Computed values

Compound & Case & Method & Remark & Result \\
\hline
O vacancy near the amorphous SiO2/amorphous InGaZnO4 interface (model 2) & 5.4 Å into the amorphous SiO2 from interface 1, total charge 0, reaction: Si-Si + a free H atom → Si• + H-Si, or a bridge of H & LC-ωPBE & one path at one site in one model; the start was held apart, and is no minimum; not checked against measurements & energy of the initial state relative to the neutral site alone and a free H atom 0.20 eV \\
V_O near the orthorhombic Hf0.5Zr0.5O2(100)/amorphous SiO2 interface & 5.0 Å into the amorphous SiO2 from interface 1, total charge 0, reaction: Si-Si + a free H atom → Si• + H-Si, or a bridge of H & HSE06 hybrid DFT & one path at one site in one model; may include a change elsewhere in the stack; not checked against measurements & energy of the initial state relative to the neutral site alone and a free H atom 0.03 eV; energy of the transition state relative to the neutral site alone and a free H atom 0.08 eV; energy of the final state relative to the neutral site alone and a free H atom -1.33 eV \\
near-interface regular Si–O bond, a-La2O3 on a-SiO2 & 2.7 Å into the amorphous SiO2 from interface 1, total charge 0, reaction: Si-O + a free H atom → Si• + H-O & RPBE & one path at one site in one model; an end point may not be fully relaxed; may include a change elsewhere in the stack; the path dips below its start; not checked against measurements & energy of the initial state relative to the neutral site alone and a free H atom 0.44 eV \\